With DFT-PBE, we obtain for ordered Sn$_{0.125}$Ge$_{0.125}$Si$_{0.75}$ (P$\bar{4}$2m, tetragonal) a lowest ω$_{opt}$(Γ) (< 0 if imaginary) of 83.87 cm-1.
With r2SCAN+rVV10, we obtain for Co2Ru3Si10 (I4/mmm) a density of states within about 0.4 eV of the Fermi energy of 0.424 states/eV per atom.
Calculations on Cd$_2$HgF$_6$ (P$\bar{3}$m1, trigonal) with DFT-PBEsol yield a computed VBM–CBM gap of 1.7 eV.
Calculations on ordered Ge$_{0.25}$Si$_{0.75}$ (R3m, rhombohedral) (-1.2% (0001) biaxial strain) with DFT-PBEsol yield a cell length a of 3.841 Å, a lattice parameter c of 19.14 Å, a density of 3.195 g/cm³, an avg. NN distance r$_{NN}$ of 2.356 Å, a minimum first-shell distance around Si of 2.350 Å and a longest Si bond length in the first coordination shell of 2.406 Å.
With DFT-PBE, we obtain for TaN (P6$_3$/mmc, hexagonal) (remark: doubtful) a ⟨v$_F$⟩ of 4.098 10⁵ m/s.
Calculations on zinc-blende SiGe (F-43m) with GFN1-xTB (tight binding) yield an average volume per atom of 23 Å³ per atom.
Calculations on Be$_3$MnCoZn$_3$ (P$\bar{4}$m2, tetragonal) (+1.5% [110]/[001] shear strain) with DFT (LDA) yield a computed VBM–CBM gap of 0.0 eV.
As measured, BeSO4 (tetragonal, I-4) has a formation enthalpy of -1205 kJ/mol. With PBE+D3(BJ), we obtain for BeSO$_4$ (F$\bar{4}$3m, cubic) a ΔE$_f$ of -1.8 eV atom⁻¹.
With PBEsol+D3, we obtain for KLaSn$_2$O$_6$ (I$\bar{4}$2m, tetragonal) (biaxially strained by -2.25% in the (001) plane, cell otherwise fixed) a computed smallest valence-to-conduction band gap at the same k-point of 1.852 eV.
With DFT-PBEsol, we obtain for CuPt-type In$_{0.5}$Al$_{0.5}$P a density of 3.709 g/cm³, an avg. NN distance r$_{NN}$ of 2.407 Å, a cell length a of 4.009 Å, a lattice parameter c of 19.66 Å and an average distance from the In site to its 4 nearest neighbors of 2.511 Å.
With DFT-PBE, we obtain for SnSi3Ge4 (Amm2) (-1.2% biaxial strain in the (010) plane) a longest Sn bond length in the first coordination shell of 2.603 Å and an ε$_{zz}$ (z normal to the (010) plane) of 0.618 %.
Calculations on WMoN2 (P3m1) with DFT-PBEsol yield an average volume per atom of 12 Å³ per atom.
Calculations on TaVO$_5$ (P2/m, monoclinic) with HSEsol yield a computed VBM–CBM gap of 2.1 eV.
Calculations on YSc$_2$In$_2$N$_5$ (R$\bar{3}$m, rhombohedral) with DFT-PBEsol yield an average volume per atom of 12 Å³ per atom.
With PBE+D3(BJ), we obtain for HfSnS$_4$ (P2/m, monoclinic) a density of 5.278 g/cm³, an avg. NN distance r$_{NN}$ of 2.551 Å, a cell length a of 5.788 Å, a unit-cell edge length b of 3.628 Å, a lattice parameter c of 6.376 Å and a conventional unit cell angle β of 91.57 deg.
With AM05, we obtain for CdZn7O8 (Amm2) (on the lattice of MgZn7O8) a hole effective mass (harmonic mean over directions) of 0.373 m_e.
With DFT (r2SCAN), we obtain for Sr2AlTaO6 (P4/mmm) (+0.5% biaxial strain in the (001) plane) a strain-induced change in total energy of 0.714 meV per atom and an avg. in-plane stress (+ = tension) of 2.019 GPa.
With DFT-PBE, we obtain for KMnH$_3$ (Pm$\bar{3}$m, cubic) ((111)-layered antiferromagnetic order) a maximum spin magnetic moment on a single atom of 4.019 μ_B.
Calculations on InGa2AlAs4 (Pm) (+2.4% uniaxial strain along [010], other dimensions held) with HSE06@PBE yield a computed VBM–CBM gap of 1.0 eV.
Calculations on Ga3PAs2 (Cm) (Cm order) with PBE+D3(BJ) (remark: doubtful: it includes the strain energy of another functional's geometry) yield a ΔE$_f$ of -0.3 eV atom⁻¹.
With PET-MAD-S 1.6 (machine-learned potential), we obtain for In2YAlN4 (P3m1) a bulk modulus K of 139 GPa.
With PET-OMat-S (machine-learned potential), we obtain for In$_2$GaAsSb$_2$ (P3m1, trigonal) a lowest ω$_{opt}$(Γ) (< 0 if imaginary) of 32.62 cm-1.
When LiCl (Fm-3m) is measured, the band gap is 9.4 eV (rock salt, mostly low-temperature values). Calculations on rock-salt LiCl with PBE0@PBE yield a computed smallest valence-to-conduction band gap at the same k-point of 8.342 eV.
Calculations on YLuO3 (P3m1) (-1.5% biaxial strain in the (0001) plane) with DFT-PBEsol yield a computed VBM–CBM gap of 4.0 eV.
With DFT-PBE, we obtain for ordered Si$_{0.5}$Sn$_{0.5}$ (Fm$\bar{3}$m, cubic) (-0.75% (001) biaxial strain) an average volume per atom of 22 Å³ per atom.
Calculations on Ba$_2$ScTaO$_6$ (P4/mmm, tetragonal) with DFT-PBE yield an average volume per atom of 14 Å³ per atom.
Calculations on Ga$_3$InP$_3$Sb (Pmm2, orthorhombic) with DFT (LDA) (remark: without LO-TO splitting) yield a maximum zone-center phonon frequency (no LO-TO splitting) of 353 cm-1.
With RPBE, we obtain for BaZr$_3$O$_6$ (R32, rhombohedral) (pressure: 10 GPa) a computed VBM–CBM gap of 0.0 eV.
With DFT-PBE, we obtain for SnWS$_2$Te$_2$ (P3m1, trigonal) (remark: doubtful: it includes the strain energy of another functional's geometry) a ΔE$_f$ of -0.2 eV atom⁻¹.
Calculations on W$_2$O$_3$Se$_3$ (Cmm2, orthorhombic) (pressure: 0.5 GPa) with optB88-vdW yield a computed VBM–CBM gap of 0.0 eV.
In experiments on MnNi3 (Pm-3m), the saturation moment per atom is 1.02 μB (Cu3Au type (L1_2)). With DFT (LDA), we obtain for L12 MnNi3 (Pm-3m) a net spin moment of 1.0 μ_B/atom.
Calculations on Eu3CdO4 (Pm-3m) with MACE-MPA-0 (machine-learned potential) yield a bulk modulus K of 96 GPa.